Compound  Space group  System  Method  Remark  Result
amorphous 5:1:6 indium-gallium-zinc oxide  -  O atom (bonded to 1 In and 2 Zn; 2.73 Å from the defect) at interstitial H (charge -1; as a hydroxyl; nearest metals Zn at 2.5 Å, Zn at 2.6 Å, Ga at 2.7 Å, In at 2.7 Å and In at 2.8 Å)  r²SCAN  such values missed their lab check; a learned potential made the glass; it may ionize in a larger cell; metals trap two of the electrons, and in HSE06 such forms are almost never as stable as charge +1; includes a lasting rearrangement of the glass  oxygen-17 quadrupolar coupling C_Q 4.42 MHz; quadrupolar asymmetry 0.49
the gas-phase dissociation YCl3(NMe3) → YCl2(NMe3) + Cl  -  -  r²SCAN-D4//ωB97X-D3(BJ)  not checked against measurements  BDE at 0 K 5.70 eV
polar orthorhombic (Pca21) HfO2 with La on 6.25% of the cation sites and compensating vacancies on 1.56% of the O sites  -  (111) film at 0% biaxial strain, one quasi-random Hf30La2O63 cell, uniform polarization reversal with the polar and spacer layers swapping roles  r²SCAN+rVV10  this method missed its lab check; another path to the same state is lower; real films switch at far lower fields  theoretical intrinsic coercivity from the steepest slope of the polarization-reversal path, forward 15.0 MV/cm; backward-switching intrinsic E_c, from the steepest gradient of the energy–polarization path 7.7 MV/cm
surface reaction of adsorbed Ti(CH₃)Cl₃ with adsorbed H, giving adsorbed Ti(CH₃)Cl₂ and HCl, on Si-terminated C54-TiSi₂(111) carrying 17.6 pre-adsorbed H per nm²  -  surface cell area 1.36 nm²  rev-vdW-DF2  this method missed its lab check on clean surfaces' barriers; the layer has a lower arrangement that the search missed; the barrier may be far too high, as the path may not begin at the reactant's lowest pose; the surface itself rearranges; the layer rearranges into a higher form than its reference, and a lower one may exist; the search may have missed a lower arrangement of the layer; may include a further rebuilding of the surface  TS energy shift, covered minus clean surface, gas-referenced 1.96 eV
cubic yttrium oxide  Ia-3, No. 206  vacancy-mediated La diffusion on the Y sublattice, path: the lowest for long-range travel, charge -3  PBEsol  a rival form or path lies close; not checked against measurements  lowest principal value of the elastic dipole difference, saddle point minus orientation-averaged ground state (positive = expansive) -11.5 eV; intermediate principal value of the saddle-point elastic dipole tensor relative to the orientation-averaged ground state (positive = expansive) -1.4 eV; maximum eigenvalue of the elastic dipole difference P_saddle − ⟨P_gs⟩, with ⟨ ⟩ the average over orientations (positive = expansive) 11.1 eV
(0001) face of 4H-SiC fully covered with OH, one on each surface Si atom  -  ordered monolayer of the aminosilane C11H19NSi (O-H* + R-SiMe2(NMe2) → O-SiMe2R* + HNMe2, R = benzyl)  rev-vdW-DF2  this kind of calculation missed its lab check; on the hexagonally stacked one of this polytype's two terraces  energetically most favorable coverage on a per-molecule basis (out of 2.04, 2.44 and 3.05) 2.04 molecules/nm²
hexagonal wurtzite Al₀.₆₇Sc₀.₃₃N with 8.33% anion-site As doping  -  no applied stress, one SQS realization with cell contents Al₃₂Sc₁₆N₄₄As₄  LDA  the same calculation in r2SCAN+rVV10 missed its lab check  electromechanical coupling coefficient k_t² 10.3 %
breaking of the Al-O bond by HF(aq) in aluminum silicate modeled as the cluster Al(OH)₂(H₂O)-OSi(OH)₃  -  with 3 extra explicit water molecules and 1 M etchant, route where the new group first attaches to the metal  ωB97M-V/SMD//B3LYP-D4  this method missed its lab check; includes the metal's uptake of water; the metal may hold too few waters; forms with a further bridge, which can be much lower, were left out  electronic energy of the pre-reaction complex with respect to the separated reactants -95.1 kJ mol⁻¹
aqueous cleavage of the In-O bond of In(OH)₂(H₂O)-OSn(OH)₃ (a cluster model of an oxide of In, Ga, Zn or Sn, such as IGZO or ITO) by OH⁻  -  with 3 extra water molecules treated explicitly, 1 mol L⁻¹ etchant, via hydrolysis  ωB97M-V/C-PCM//B3LYP-D4  this method missed its lab check; includes the metal's uptake of water; the metal may hold too few waters; forms with a further bridge, which can be much lower, were left out  Gibbs energy of the transition state relative to the separated reactants (In-O breaking and H transfer, 25 °C) -116.1 kJ mol⁻¹
amorphous InGaZnO4 with 6.9 OH per nm²  -  band of the Al-O stretch of OH bonded to Al, Ga and In (mixed with the Ga-O stretch of O bonded to Al, Ga and In; 2 modes per cell) at the reacting site after the step O-H* + O-AlMe2* → (O)2AlMe* + CH4 (earlier: AlMe3 monomer binds at O-H and loses Me as CH4), 1.2 nm² cell  r²SCAN+rVV10  such values missed their lab check in r2SCAN+rVV10; one small patch, and a learned potential made the glass; noisy force constants; the product may have lower forms  intensity-weighted mean harmonic frequency 598 cm⁻¹
a-In-Ga-O (cation ratio In:Ga = 1:5)  -  O atom (bonded to 1 In and 2 Ga; 3.52 Å from the defect) at an O vacancy holding one H (charge +1; as H on metal; the missing O was bonded to 1 In and 2 Ga; nearest metals Ga at 1.7 Å, In at 2.1 Å, Ga at 2.3 Å, Ga at 3.2 Å and Ga at 3.4 Å)  LAK on r²SCAN geometries  such values missed their lab check; a learned potential made the glass  oxygen-17 quadrupolar coupling C_Q 5.23 MHz
MnCl₂ in its bulk form  R-3m  etch reaction MnCl2(s) + 2 HI(g) → MnI2(g) + 2 HCl(g)  rev-vdW-DF2//r²SCAN+rVV10  only r2SCAN+rVV10 has a lab check's verdict  overall reaction energy, normalised to the number of atoms removed 1.72 eV
amorphous 4:1:1 indium-gallium-zinc oxide  -  O atom (bonded to 3 In and 1 Zn; 3.33 Å from the defect) at an O vacancy with one H 3.5 Å away (charge -1; as H on metal; the missing O was bonded to 2 In and 1 Ga; the metals nearest to the vacant site are In at 1.7 Å, In at 1.8 Å, In at 2.1 Å, In at 3.0 Å and In at 3.6 Å)  r²SCAN  such values missed their lab check; a learned potential made the glass; it may ionize in a larger cell; metals trap two of the electrons, and in HSE06 such forms are almost never as stable as charge +1  oxygen-17 quadrupolar coupling C_Q 3.08 MHz; quadrupolar asymmetry 0.38
clean Ru(0001)  -  band of the symmetric C-H stretch of CH3 bonded to Si (one mode per cell) at the reacting site before the step SiMe3* → SiMe2* + Me* (earlier: SiMe3(NMe2) dissociates at its bond to NMe2), cell area 1.0 nm²  rev-vdW-DF2  such values missed their lab check in r2SCAN+rVV10  ω_harm 2907 cm⁻¹
zinc-blende GaP  F-43m  Si on Ga's site next to interstitial H, charge +1, spin 1/2, about C3v symmetry, nucleus: Si with 1 H at 1.63 Å and 3 P at 2.24 Å, part of the defect, 3.25 Å from the atom with the most spin  PBEsol on HSE06 geometries  this charge is never the stable one; the isotropic part lacks core polarization  isotropic part of the ²⁹Si hyperfine tensor -256 MHz; A_dip(²⁹Si) (A∥ = A_iso + 2A_dip) -37.3 MHz
Ta self-diffusion along the Σ7 (321)[-111] symmetric tilt grain boundary in bcc Ta  -  -  r²SCAN  this method missed its lab check; metastable, as the host can rebuild around the defect  activation energy for diffusion along [-111] (including any defect formation energy) 2.09 eV
aqueous cleavage of the Ge-S bond of Ge(OH)3-SGeH3 (a cluster model of sulfur-passivated germanium) by H3PO4  -  associative pathway, 3 additional explicit waters, etchant concentration 1 mol/L  r²SCAN-D4/SMD//B3LYP-D4  this method missed its lab check  complexation free energy at 25 °C (reactant complex minus separated reactants) 13.6 kJ mol⁻¹
monoclinic hafnium oxide  P2₁/c, No. 14  Si–Lu complex (Si_Hf–Lu_Hf), charge 0, spin 1/2, about C1 symmetry, nucleus: O with 3 Hf at 2.11 to 2.16 Å and 1 O at 2.12 Å, with the most spin  HSE06  a lower, rearranged state exists  a_iso(¹⁷O) -76.3 MHz; anisotropic part b of the ¹⁷O hyperfine interaction (A∥ = a_iso + 2b) -79.9 MHz; oxygen-17 quadrupole coupling constant (QCC) -6.78 MHz; η_EFG 0.20; spin-up minus spin-down electron count in the atom's Voronoi cell 0.485 electrons; s contribution to the site's PAW-sphere spin magnetisation 0.013 electrons
H₃O⁺ attack on SiF₃-SiH₃ (a molecular model of silicon) in water with hydrolysis of the Si–Si bond  -  associative pathway, 3 additional explicit waters, etchant concentration 1 mol/L  r²SCAN-D4/SMD//B3LYP-D4  this method missed its lab check; probably too high, as the hydronium must stay beside the bond  activation free energy at 25 °C (largest rise from the reactants or any earlier minimum) 157.9 kJ mol⁻¹; log10 of the Eyring rate constant per bond (s⁻¹) at 25 °C and 1 M etchant -14.9
clean GaAs(110)  -  etch step CH3F(g) → CH3 (on 1 As) + F (on 1 Ga) (CH3F breaking its C-F bond), 1.35 nm² surface cell  r²SCAN+rVV10  -  change in surface-normal dipole per cell at the TS vs. the pre-reaction surface (outward positive) 0.08 e Å; Δμ_z per cell (surface with adsorbed products − initial surface, z pointing out of the surface) -0.05 e Å
aluminum nitride  P6₃mc, No. 186  primary knock-on aluminum atom, wurtzite phase, primary knock-on atom with 4 N nearest neighbors, 192-atom simulation cell, T = 0 K, initial velocity along [-0.73 1 -0.27 -0.28], 43° from the vector to a nearest neighbor, aimed 1.0 Å wide of the N atom 3.5 Å ahead, one 88.7 eV recoil event  r²SCAN molecular dynamics  -  potential energy relative to the perfect crystal at 36.65 fs 48.47 eV; potential energy relative to the perfect crystal at 54.96 fs 61.71 eV; potential energy relative to the perfect crystal at 80.21 fs 60.56 eV; potential energy relative to the perfect crystal at 120.4 fs 47.92 eV; potential energy relative to the perfect crystal at 181.3 fs 43.10 eV; potential energy relative to the perfect crystal at 270.39 fs 31.04 eV
non-crystalline La₂Si₂O₇  -  reaction La-O + NH3 → La-NH2 + H-O of one molecule with one La-O bond, attack at La 6-fold coordinated by O, leaving O 3-fold coordinated by La at 127° and 138° to the reacting bond, one 2.16 Å bond chosen for low TS and product energies  r²SCAN+rVV10  a learned potential made the glass  ZPE correction to the energy of the reactant complex (relative to the isolated molecule and pristine glass) 0.11 eV
alpha-gallium nitride  -  In–F complex (In_Ga–F_N), charge +1, spin 1/2, about Cs symmetry, nucleus: Ga with 4 N at 1.93 to 1.95 Å, 3.26 Å from the atom with the most spin, mean of 2 alike  PBEsol on HSE06 geometries  this charge is never the stable one; the sign means little, as η is near 1  e²qQ/h for ⁶⁹Ga 3.47 MHz
the reactant complex of the gas-phase protolysis TiCl4 + CH3SH → Ti(CH3S)Cl3 + HCl  -  singlet  ωB97X-D3(BJ)  -  H–Cl separation for the bond created by the reaction 3.18 angstrom; H-Cl Mayer bond order (bond formed by the reaction) 0.00
diamond-cubic germanium  -  substitutional Y atom (Y_Ge), at the measured lattice, charge 0, spin 1/2, about C3v symmetry, nucleus: Ge with 4 Ge at 2.45 to 2.48 Å, 4.35 Å from the atom with the most spin, mean of 3 alike  DD-PBE0 on HSE06 geometries  this charge is never the stable one; probably depends on the cell's size; sensitive to the k-mesh; the isotropic part lacks core polarization  isotropic ⁷³Ge hyperfine constant -5.35 MHz; uniaxial part (A∥ − A_iso)/2 of the Ge-73 hyperfine tensor -1.46 MHz
hafnium carbide  Fm-3m, No. 225  vacancy-mediated migration of Zn, Hf-site species + V_Hf pair, chemical-potential range cut off by elemental precipitation or spontaneous vacancies, stability against other compounds not imposed  r²SCAN  this method missed its lab check; diffusion in real samples may be far faster  Q with thermal equilibrium vacancies (Hf-rich limit) 11.11 eV; Q with thermal equilibrium vacancies (C-rich limit) 9.67 eV
monoclinic zirconia  -  Ir at the Zr position (Ir_Zr), charge -2, spin 1/2, about C1 symmetry, nucleus: O with 3 Zr at 2.05 to 2.14 Å, 3.11 Å from the atom with the most spin  PBEsol on HSE06 geometries  this charge is never the stable one  a_iso(¹⁷O) -3.17 MHz; anisotropic part b of the ¹⁷O hyperfine interaction (A∥ = a_iso + 2b) -1.03 MHz; oxygen-17 quadrupole coupling constant (QCC) -0.80 MHz; spin-up minus spin-down electron count in the atom's Voronoi cell 0.006 electrons
amorphous In-Ga-Zn oxide (In:Ga:Zn = 2:3:1)  -  Ga atom (with a share of the trapped electrons; neighbours O at 1.88, 1.90 and 1.95 Å; nearest metal In at 2.63 Å; 1.7 Å from the defect) at an O vacancy (charge 0; the missing O was bonded to 1 In, 2 Ga and 1 Zn; nearest metals In at 1.6 Å, Ga at 1.7 Å, Ga at 2.3 Å, Zn at 2.8 Å and Ga at 3.4 Å)  r²SCAN  a learned potential made the glass  number of s electrons gained within the atom's sphere on introducing the defect 0.07
clean (0001) surface of β-Si₃N₄  -  Ge atom (bonded to 4 H) of intact adsorbed GeH4, θ = 0.67 nm⁻²  HSE06 ΔSCF on r²SCAN+rVV10 geometries  its lab check passed, but had no case like this; the surface is metastable, as it has a lower form; a 3p hole stands in for the 3d one; at best metastable, as a reacted form is lower  Ge 3d5/2 BE (vs. E_vac of the adsorbate-free surface, one-point calibration to experiment) 36.73 eV
amorphous SiO₂ surface carrying 4.1 × 10¹⁴ OH/cm²  -  band of the rock of CH3 bonded to Si (mixed with the symmetric Si-O stretch of O bonded to two Si; the highest in wavenumber of 3 such; 2 modes per cell) at the reacting site after the step O-H* + O-SiMe2(NMe2)* → (O)2SiMe2* + HNMe2 (earlier: SiMe2(NMe2)2 binds at O-H and loses NMe2 as HNMe2), cell area 1.5 nm²  r²SCAN+rVV10  such values missed their lab check in r2SCAN+rVV10; one small patch, and a learned potential made the glass; the product may have lower forms  intensity-weighted mean harmonic frequency 876 cm⁻¹
clean Ir(111)  -  ordered monolayer of the alkyne C8H6 (R-C≡CH → RCC* + ½ H2, R = phenyl), 4.49 × 10¹⁴ molecules/cm², 2 per cell  r²SCAN+rVV10 on rev-vdW-DF2 geometries  not checked against measurements  bare-surface work function Φ_0 5.64 eV
adsorbed cyclo-C(O)CCHCH₂CHCCH₂CH₂ on the (111) surface of platinum  -  -  rev-vdW-DF2  -  adsorbate net charge from Bader charge analysis -0.24 e; work-function difference between the surface with and without the adsorbate, one adsorbate per 1.29 nm² -1.19 eV; largest harmonic frequency of the adsorbed species 3039 cm⁻¹